Computed values

rev-vdW-DF2 run on dissociation of adsorbed BHOC(CH3)(CHC(CH3)(O)) into acac* and BH* on Ni(111), acac: acetylacetonate finished: B-O distance in the transition state (breaking bond) = 2.16 Å, magnitude of the transition state's imaginary frequency (rigid slab) = 189 cm-1, net Bader charge on the adsorbate in the transition state = -0.75 e, zero-point correction to the forward barrier = -0.06 eV
rev-vdW-DF2 run on the reaction BH2OH* → BH2* + OH* on Mo(110) finished: B-O distance in the transition state (breaking bond) = 2.12 Å, magnitude of the transition state's imaginary frequency (rigid slab) = 296 cm-1, net Bader charge on the adsorbate in the transition state = -0.96 e, zero-point correction to the forward barrier = -0.07 eV